{"formula": "ScMn2Al5", "sg": "I4/mmm", "case": "(100) surface, 3.9 Å film", "xc": "PBEsol+DMFT", "largest local d moment surviving at long times in the paramagnet [μ_B]": 3.579, "largest instantaneous d-shell magnetic moment [μ_B]": 3.706}
{"formula": "monoclinic Cr4AgZnTe5Se3", "sg": "Cm, #8", "xc": "PBEsol", "mean atomic volume [Å³/atom]": 23.4}
{"formula": "orthorhombic ordered In0.5Ga0.5BP2", "sg": "Amm2, #38", "case": "Hf(In), on 1 of 4 sublattice sites", "xc": "HSE06", "calculated largest energy gap near the Fermi level [eV]": 0.710, "calculated E_LUMO − E_HOMO [eV]": 0.000}
{"formula": "orthorhombic mercury sulfide (HgS)", "sg": "Pmmn, #59", "xc": "HSE06", "unit cell dimension a [Å]": 4.214, "b lattice parameter [Å]": 13.16, "lattice parameter c [Å]": 6.185, "D_calc [g/cm^3]": 6.757, "mean nearest-neighbour distance [Å]": 2.534, "min. internuclear distance [Å]": 2.518, "lab value": "HgS (phase not stated): density = 7.73 g/cm³"}